formula & system & functional & Hirshfeld spin density on the terminal H of the central W atom & spin population on the O-i-Pr fragment from Hirshfeld analysis \\
\hline
gaseous WO2H(OiPr)⁺ & doublet, cation of: hydrido(isopropoxo)dioxotungsten & ωB97X-D3(BJ) & 0.00 & 0.96 \\